Simulation summary

Crystal  Symmetry  System  experiment  Functional  Remark  Ionization energy [eV]
KNbS2  P63/mmc  (10-10) surface, ending in half a plane of KNb over S, from the bulk band edges  -  HSE06  -  2.74
Zr2Ru3Sb2  R3m  (01-12) surface, ending in half a plane of Ru over 2 Sb, from the bulk band edges  -  HSE06  -  4.64
huntite-type HoAl3B4O12  -  (10-11) facet, O-terminated, with O and Al beneath, from the bulk band edges  -  HSE06  4f levels left out  8.95
Co(C4H6N8)(N3)2  P-1  (010) surface, ending in 2 N over CH2N (out of CH2N4) and N, from the bulk band edges  -  r²SCAN+rVV10  -  5.26
SnAg2Te2S  No. 36  (100) facet, Te-terminated, with Ag beneath, from the bulk band edges  -  HSE06  -  5.32
Al2Se3O9  No. 176  (11-22) facet, terminated by O (out of SeO), with 2 O (out of 3 O), SeO, 2 Al (out of Al2SeO), SeO (out of Al2SeO), O (out of 3 O), Se (out of SeO) and 3 O beneath, from the bulk band edges  -  r2SCAN  -  7.25
ZrVO4  I41/a  (112) surface, ending in O over 2 O, from the bulk band edges  -  HSE06  -  6.80
Al5O9B  No. 36  (110) facet, B-terminated, with O beneath, from the bulk band edges  -  r2SCAN  -  8.39
catamarcaite Cu6GeWS8  -  (10-11) facet, terminated by 2 S, with Cu beneath, from the bulk band edges  -  r2SCAN  -  5.96
KO3  No. 140  (110) facet, terminated by a half-occupied layer of K, with O beneath, from the bulk band edges  -  r2SCAN  -  4.33
normal spinel Mg2TiO4  Fd-3m  (111) surface, ending in half a plane of Mg over 4 O, from the bulk band edges  -  HSE06  -  5.91
RhLaS3  No. 62  (101) facet, S-terminated, with La beneath, from the bulk band edges  -  HSE06  -  5.58
BaSe3  No. 113  (101) facet, Se-terminated, with Ba, Se and Se beneath, from the bulk band edges  -  HSE06  -  5.18
La3CoGaS7  P63  (11-20) surface, ending in half a plane of S over half a plane of Co2Ga2S2, half a plane of S, La, 2 S, S, LaS, La, La, LaS, S, 2 S, La and 2 S, from the bulk band edges  -  HSE06  -  6.23
ordered Ba1.5Ca0.5Si  No. 72  (011) facet, Si-terminated, with Ba beneath, from the bulk band edges  -  HSE06  -  2.87
LiGaO2  Pna21  (010) surface, ending in LiGaO2 over LiGaO2, from the bulk band edges  -  r2SCAN  -  7.19
beta-MoO3  -  (010) facet, O-terminated, with a half-occupied layer of O and Mo beneath, from the bulk band edges  MoO3 (Pnma): ionisation energy 9.5 eV  r2SCAN  -  8.49
tetragonal MoMgSr2O6  -  (001) facet, Sr2O2-terminated, with MgMoO4 beneath, from the bulk band edges  -  HSE06  -  5.38
C2H10F10N2Np2  No. 15  (100) facet, F-terminated, with 2 F beneath, from the bulk band edges  -  r²SCAN+rVV10  -  6.76
C18H6Ca3O12  R-3  (01-15) surface, ending in O (out of CO3) over CO2 (out of CO3), H and HC3O, from the bulk band edges  -  HSE06  -  7.83
Na2CrO4·4H2O  P21/c  (001) surface, ending in H over half a plane of Na and O, from the bulk band edges  -  r2SCAN  -  7.09
Ba2Sb3  P21/c  (001) surface, ending in half a plane of Ba over half a plane of Ba and Sb, from the bulk band edges  -  r²SCAN+rVV10  -  2.25
K2NaInSb2  Cmce  (130) surface, ending in K over Sb, K, NaIn, Sb, K and Sb, from the bulk band edges  -  HSE06  -  3.01
LaBa2SbO6  No. 148  (01-12) facet, terminated by 2 O, with LaSb beneath, from the bulk band edges  -  r2SCAN  -  5.24